Calculations on an O atom (bonded to 4 In; 2.67 Å from the defect) at interstitial H (charge -1; as H on metal; nearest metals In at 1.8 Å, Zn at 2.0 Å, In at 2.8 Å, In at 2.9 Å and Ga at 2.9 Å) in amorphous In-Ga-Zn-O (In:Ga:Zn = 2:1:1) with r2SCAN (remark: not checked against measurements; a learned potential made the glass; usually not the lowest form at this charge; without the cell's charged background, about 0.2 eV higher per unit of positive charge; with the core hole its sign may differ) yield an initial-state O 1s binding-energy shift (relative to its element's mean in the defect-free film) of -0.17 eV and an initial-state O 1s binding-energy shift (relative to the same atom without the defect) of -0.17 eV.
With harmonic transition-state theory on optB88-vdW//rev-vdW-DF2, we obtain for the reaction cyclo[C(CHCH2)CHCHCHCH]* + O* → cyclo[C(CHCH)CHCHCHCH]* + OH* on Rh(211) (remark: the same calculation in rev-vdW-DF2 missed its lab check on barriers) a log10 of the forward rate constant in s⁻¹ (200 °C, per site at unit coverages) of 0.8, a log10 of the forward rate constant in s⁻¹ (300 °C, per site at unit coverages) of 2.8, a log10 of the forward rate constant in s⁻¹ (400 °C, per site at unit coverages) of 4.3 and a log10 of the backward rate constant in s⁻¹ (300 °C, per site at unit coverages) of 4.7.
With r2SCAN+rVV10, we obtain for the reaction [C2H3O2]* + MoOF4 → F* + [C2H3O2]MoOF3* at a full inhibitor layer of acetic acid (bound by AcOH + OH* → C2H3O2* + H2O; 5.4 per nm²), less one molecule per cell, on amorphous Al2O3 film surface with an areal OH density of 7.2/nm² (1.11 nm² supercell) (remark: not checked against measurements; in the adsorbed product the ligand only bridges to the surface; one patch of a glass that a learned potential made; the reference layer relaxed to a lower form; the slab has a lower form) a reaction energy (from the separated reactants to the adsorbed products) of -0.84 eV.
Calculations on a Lu-for-Hf substitution in polar orthorhombic hafnia (Pca21) (net magnetization 1 μB (q = 0), 0 μB (q = -1)) with HISS (remark: the same atoms are lower as another defect; the carrier changes its orbital on the way; such barriers missed their lab check, and real ones can be far lower) yield a Marcus capture barrier (hole capture at charge -1) of 0.02 eV.
Calculations on the reaction ZrI4* + SiH3* → ZrI3* + SiH3I* on Si-terminated ZrSi2(021) (axes c < a < b) with r2SCAN+rVV10//rev-vdW-DF2 (remark: this method puts whole depositions too far uphill) yield a reaction energy (each species adsorbed separately) of 1.06 eV.
With binary-encounter-Bethe (BEB) theory on Hartree-Fock orbitals with an ωB97M-V threshold, we obtain for gaseous RuClBr3 (name: tribromochlororuthenium) (remark: not checked against measurements; Hartree-Fock's electronic state may differ from DFT's) an electron-impact ionization rate coefficient (Maxwellian electrons, kT = 2 eV) of 5.4e-16 m³/s, an electron-impact ionization rate coefficient (Maxwellian electrons, kT = 3 eV) of 4.3e-15 m³/s, an electron-impact ionization rate coefficient (Maxwellian electrons, kT = 5 eV) of 2.8e-14 m³/s and an electron-impact ionization rate coefficient (Maxwellian electrons, kT = 10 eV) of 1.4e-13 m³/s.
With r2SCAN+rVV10//rev-vdW-DF2, we obtain for the reaction Ni(EtCp)* → Ni* + (EtCp)* on Ni-terminated δ-Ni2Si(100) (axes b < a < c) (remark: the same calculation in rev-vdW-DF2 missed its lab check) an activation barrier from the adsorbed reactant of 0.97 eV.
With RPBE, we obtain for the Σ9 (771)/(-5-57)[1-10] asymmetric tilt grain boundary in rock-salt TiN (remark: not checked against measurements; a lower structure may exist) a grain boundary energy of 2.174 J/m².